r²SCAN gives Y2BiOsO8 (space group Cmmm) a density of states at the Fermi energy including spin-orbit interaction of 0.31 per eV per atom. r²SCAN gives Au2SnBi (space group R-3m) a density of states at the Fermi energy including spin-orbit interaction of 0.44 per eV per atom. r²SCAN+rVV10 predicts that K3Pt2S4 (space group Cmcm) has a density of states at the Fermi energy including spin-orbit interaction of 0.42 per eV per atom and an atomisation energy per atom including spin-orbit effects of 3.86 eV atom⁻¹. r²SCAN+rVV10 predicts that Ag4Sn3Te8 (space group R-3m) has a density of states at the Fermi energy including spin-orbit interaction of 0.38 per eV per atom. r²SCAN gives MgZrAu2 (space group P4/mmm) a density of states at the Fermi energy including spin-orbit interaction of 0.47 per eV per atom. r²SCAN gives Ti2FeNiPt2Al2 (space group P-4m2) a density of states at the Fermi energy including spin-orbit interaction of 0.50 per eV per atom and an atomisation energy per atom including spin-orbit effects of 5.30 eV atom⁻¹. r²SCAN gives W2Ir3B5 (space group Imm2) a density of states at the Fermi energy including spin-orbit interaction of 0.28 per eV per atom and an atomisation energy per atom including spin-orbit effects of 6.89 eV atom⁻¹. r²SCAN predicts that AgIn12Sn6 (space group R-3) has a density of states at the Fermi energy including spin-orbit interaction of 0.43 per eV per atom. r²SCAN predicts that V5W5Si6 (space group Amm2) has a density of states at the Fermi energy including spin-orbit interaction of 0.66 per eV per atom and an atomisation energy per atom including spin-orbit effects of 6.00 eV atom⁻¹. r²SCAN gives Y2Sc2Sn2C (space group I4/mmm) a density of states at the Fermi energy including spin-orbit interaction of 0.04 per eV per atom. r²SCAN predicts that Ca2Pt4CuSn3 (space group P-4m2) has a density of states at the Fermi energy including spin-orbit interaction of 0.49 per eV per atom. r²SCAN gives MgNiIr2B (space group P4/mmm) a density of states at the Fermi energy including spin-orbit interaction of 0.33 per eV per atom and an atomisation energy per atom including spin-orbit effects of 5.35 eV atom⁻¹. r²SCAN predicts that Y2MgPt3Si4 (space group P-4m2) has a density of states at the Fermi energy including spin-orbit interaction of 0.27 per eV per atom and an atomisation energy per atom including spin-orbit effects of 5.42 eV atom⁻¹. r²SCAN predicts that Zn6Ga8Sn (space group R-3) has a density of states at the Fermi energy including spin-orbit interaction of 0.30 per eV per atom. r²SCAN predicts that Zr2Pt2Bi (space group P4/mbm) has a density of states at the Fermi energy including spin-orbit interaction of 0.50 per eV per atom. r²SCAN predicts that Ti3MoSn2 (space group Cmmm) has a density of states at the Fermi energy including spin-orbit interaction of 0.55 per eV per atom. r²SCAN gives Ti10VBi5 (space group I422) a density of states at the Fermi energy including spin-orbit interaction of 0.73 per eV per atom. r²SCAN predicts that TmFe6Sn6 (space group P6/mmm) (remark: 4f levels left out) has a density of states at the Fermi energy including spin-orbit interaction of 0.42 per eV per atom. r²SCAN predicts that TaMnIrZn (space group I-4m2) has a density of states at the Fermi energy including spin-orbit interaction of 0.11 per eV per atom and an atomisation energy per atom including spin-orbit effects of 5.01 eV atom⁻¹. r²SCAN predicts that NbNi5Pt6 (space group Cmmm) has a density of states at the Fermi energy including spin-orbit interaction of 0.85 per eV per atom and an atomisation energy per atom including spin-orbit effects of 5.30 eV atom⁻¹. r²SCAN predicts that BaY2Pt9 (space group R-3m) has a density of states at the Fermi energy including spin-orbit interaction of 0.68 per eV per atom. r²SCAN gives iridium diselenide (IrSe2) (space group Pnma) a density of states at the Fermi energy including spin-orbit interaction of 0.27 per eV per atom. r²SCAN predicts that V3CrIr6 (space group P21/m) has a density of states at the Fermi energy including spin-orbit interaction of 0.67 per eV per atom and an atomisation energy per atom including spin-orbit effects of 6.05 eV atom⁻¹. r²SCAN+rVV10 gives BaPd2Sb2 (space group I4/mmm) a density of states at the Fermi energy including spin-orbit interaction of 0.39 per eV per atom. r²SCAN gives HfFeSb (space group P-62m) a density of states at the Fermi energy including spin-orbit interaction of 0.43 per eV per atom. r²SCAN gives ordered Ta0.5Nb0.5Ir3 (space group P4/mmm) a density of states at the Fermi energy including spin-orbit interaction of 0.29 per eV per atom and an atomisation energy per atom including spin-orbit effects of 7.23 eV atom⁻¹. r²SCAN predicts that Pu2MnSi2 (space group C2/m) has a density of states at the Fermi energy including spin-orbit interaction of 0.91 per eV per atom. r²SCAN gives MnFeIr2 (space group P4/mmm) a density of states at the Fermi energy including spin-orbit interaction of 0.44 per eV per atom and an atomisation energy per atom including spin-orbit effects of 5.45 eV atom⁻¹. r²SCAN gives Ti2Nb2Ir (space group I4/mmm) a density of states at the Fermi energy including spin-orbit interaction of 0.81 per eV per atom and an atomisation energy per atom including spin-orbit effects of 6.11 eV atom⁻¹. r²SCAN gives Rb3Au7 (space group Cmmm) a density of states at the Fermi energy including spin-orbit interaction of 0.21 per eV per atom. r²SCAN gives Sr4GaSn (space group C2/c) a density of states at the Fermi energy including spin-orbit interaction of 0.33 per eV per atom. r²SCAN gives SrAuP (space group P-6m2) a density of states at the Fermi energy including spin-orbit interaction of 0.11 per eV per atom.